LuTaS2Se2 in Pm, no. 6, freestanding sheet, 2 layers
functional: PBE+D3(BJ)
DOS within ~0.2 eV of EF: 0.122 states/eV per atom